Computed values

MACE-MPA-0 (machine-learned potential) predicts that Ga2CS [R3m, no. 160] has an elastic stiffness c44 of 27.99 GPa, a Poisson's ratio (Voigt–Reuss–Hill average) of 0.266, a longitudinal wave speed cL in a polycrystal of 5.212 km/s, a transverse wave speed cT in a polycrystalline solid of 2.942 km/s and a Debye temperature ΘD from the average sound velocity of 387.3 K. PET-OMat-S (machine-learned potential) gives Mg2Cd2HgTe5 [P3m1, no. 156] an elastic stiffness c44 of 10.83 GPa.